First-principles data

* cubic BaF2 (Fm-3m), (110) surface, ending in half a plane of BaF2 over BaF2: r²SCAN occupied surface-state level above the bulk VBM 0.24 eV, directionally averaged tensile surface stress 0.3 N/m
* (010)-oriented K2Fe(SO4)F3 surface (Pbcn, no. 60), top layer 2 O, then S, 2 O, 2 K, F and 2 F: r2SCAN+U occupied surface-state level above the bulk VBM 0.67 eV, energy of the lowest unoccupied surface state below the CBM 0.12 eV, directionally averaged tensile surface stress -0.3 N/m
* MnSn(BO3)2 (R-3), (10-14) surface, ending in O over O and MnSnB2O2: r2SCAN+U occupied surface-state level above the bulk VBM 0.59 eV, energy of the lowest unoccupied surface state below the CBM 0.41 eV, directionally averaged tensile surface stress 1.8 N/m
* BaTiOF4 (Pbcm), (110) surface, ending in F over Ba: r²SCAN occupied surface-state level above the bulk VBM 0.15 eV, directionally averaged tensile surface stress 0.0 N/m